Calculated properties

| Compound | Space group | System | Functional | Remark | Result |
|---|---|---|---|---|---|
| Fr<sub>5</sub>HF<sub>4</sub> | No. 87 | - | PET-MAD-S 1.6 (machine-learned potential) | - | formation energy from the elements -2.17 eV/atom |
| AlTiTaO<sub>6</sub> | No. 102 | - | DFT (r2SCAN) | - | average volume per atom 10.3 Å^3/atom |
| ordered Ga<sub>0.5</sub>Al<sub>0.5</sub>P<sub>0.75</sub>As<sub>0.25</sub> | No. 156 | - | HISS+SOC | - | calculated electronic band gap 2.35 eV |
| ordered Ba<sub>1.5</sub>Sr<sub>0.5</sub>MgS<sub>2</sub>Br<sub>2</sub> | No. 38 | - | hybrid DFT (HSE06) | - | calculated electronic band gap 3.48 eV |
| Rh<sub>2</sub>PdSi<sub>2</sub> | No. 127 | (101) slab, 10.3 Å film | hybrid DFT (HSE06) | - | calculated electronic band gap 0.00 eV |
| ZrPdSi | No. 62 | neutral palladium on the zirconium site, 24-atom cell, from the pure elements | DFT (LDA) | - | E<sub>form</sub> 2.23 eV |
| MgAg<sub>2</sub>GeO<sub>4</sub> | No. 82 | - | DFT (r2SCAN) | - | formation energy from the elements -1.48 eV/atom |
| theta-TaN | - | zinc replacing tantalum, 1 in 18 | SG4 | doubtful: it includes the strain energy of another functional's geometry | substitutional energy 4.19 eV |